Formula	Space group	Method	Result
Cs2Cu3O4	R-3m	the learned potential PET-MAD, at its own relaxed structure and not DFT's	volume in a learned potential, at its own relaxed structure 17.96 Å³ per atom; formation energy in a learned potential, at its own relaxed structures -0.880 eV per atom; energy above rivals in a learned potential, at its own relaxed structures 158 meV per atom
NaYAu2	Cmcm	PBE	volume 23.0 Å³/atom
TlYI4	P21/c	r2SCAN	formation energy -1.30 eV/atom
Mg2VCl6	P-31m	r2SCAN+U+rVV10	magnetic moment 0.00 μB/atom